Calculated properties

At the r²SCAN level, tetragonal Sc₄ZrN₄ (space group I4/m) (remark: metallic, and in good metals electrons carry most of the heat) shows a κ_el at room temperature from the Wiedemann–Franz relation of 27 W/mK, a Pugh's ductility index (B/G) of 1.41, a longitudinal sound velocity of 8.58 km s⁻¹, a speed of sound (transverse waves) of 5.17 km s⁻¹, an average speed of sound of 5.72 km s⁻¹, a Debye temp. of 726 K and a κ_min of 1.9 W/mK.

At the r²SCAN level, trigonal Ta₃Mn₈Ga (space group P3m1) shows a ρλ along the worst axis of 52.4 ×10⁻¹⁶ Ω m².

At the r²SCAN level, orthorhombic Mn₅Rh (space group Cmmm) shows a saturation magnetization of 0.45 T and a spin polarisation at the Fermi level of 10 %.

According to r²SCAN, Sr3ZnIn2 (space group Cmmm) has a ρλ along the worst axis of 17.2 ×10⁻¹⁶ Ω m².